NaLiCdTiO4 (I-4), +3% biaxial strain in the (001) plane, other dimensions held / DFT-PBEsol / strain-induced change in total energy 10.96 meV atom⁻¹ / avg. in-plane stress (+ = tension) 4.110 GPa
SnPbGe₂Si₈ (P1), +2.4% (010) biaxial strain / DFT-r2SCAN / strain-induced change in total energy 13.35 meV atom⁻¹ / avg. in-plane stress (+ = tension) 3.768 GPa